First-principles data

DFT (r2SCAN) gives IrNi5(0 1 0) surface (space group Amm2) (7.6 Å film) an average DOS within approximately ±0.2 eV of the Fermi level of 0.987 states/eV per atom, a spin polarisation of the electronic states near the Fermi level of -63.18 % and a maximum site-projected spin moment of 1.004 μ_B.
DFT (r2SCAN) gives Sc6As5Se(0 1 0) surface (space group C2/m) (17.2 Å film) an average DOS within approximately ±0.2 eV of the Fermi level of 0.272 states/eV per atom.
hybrid DFT (HSE06) predicts that the (110) surface of Si2C (space group I41/amd) (5.7 Å film) has an average DOS within approximately ±0.2 eV of the Fermi level of 0.258 states/eV per atom.
r2SCAN+SOC predicts that Pb8Te(0 0 1) surface (space group I4/mmm) (5.0 Å film) (remark: doubtful) has an average DOS within approximately ±0.2 eV of the Fermi level of 0.270 states/eV per atom.
TASK gives V4Pt(10-11) surface (space group R-3m) (3.5 Å film) an average DOS within approximately ±0.2 eV of the Fermi level of 1.033 states/eV per atom.
r2SCAN+rVV10 predicts that Hf2CuIn(1 0 0) surface (space group I4/mmm) (11.0 Å film) has an average DOS within approximately ±0.2 eV of the Fermi level of 0.852 states/eV per atom.
DFT (PBEsol) gives HfIrSn(1 1 0) surface (space group F-43m) (8.9 Å film) an average DOS within approximately ±0.2 eV of the Fermi level of 0.959 states/eV per atom.
hybrid DFT (HSE06) predicts that Rb(0 0 1) surface (space group I4/mmm) (16.0 Å film) (remark: doubtful) has an average DOS within approximately ±0.2 eV of the Fermi level of 0.967 states/eV per atom.
DFT (PBEsol) gives the (100) surface of Ti3MoC4 (space group I4/mmm) (4.3 Å film) an average DOS within approximately ±0.2 eV of the Fermi level of 0.416 states/eV per atom.
DFT (r2SCAN) predicts that WMoIrAg(0 0 1) surface (space group Pmma) (9.8 Å film) has an average DOS within approximately ±0.2 eV of the Fermi level of 0.908 states/eV per atom.
hybrid DFT (HSE06) predicts that a (001)-oriented slab of La3Ga2Ge4 (about 8 Å thick (on the ordered crystal's own axes), with Sn for the outermost Ga) has an average DOS within approximately ±0.2 eV of the Fermi level of 0.297 states/eV per atom.
r2SCAN+SOC gives W5Mo(1 1 0) surface (space group P4/mmm) (6.7 Å film) (remark: doubtful) an average DOS within approximately ±0.2 eV of the Fermi level of 0.853 states/eV per atom.
DFT (PBEsol) predicts that a (100)-oriented slab of RhAs (about 11 Å thick, with Zr for the outermost As) has an average DOS within approximately ±0.2 eV of the Fermi level of 0.396 states/eV per atom.
vdW-DF-C09 predicts that the (100) surface of Hf2Nb3TiC6 (space group C2/m) (4.8 Å film) has an average DOS within approximately ±0.2 eV of the Fermi level of 0.555 states/eV per atom.
DFT (r2SCAN) predicts that LaCuGe2(0 0 1) surface (space group Cmcm) (8.4 Å film) has an average DOS within approximately ±0.2 eV of the Fermi level of 0.427 states/eV per atom.
HSE03 predicts that AgInBi(1 0 0) surface (space group Immm) (6.2 Å film) (remark: doubtful) has an average DOS within approximately ±0.2 eV of the Fermi level of 0.296 states/eV per atom.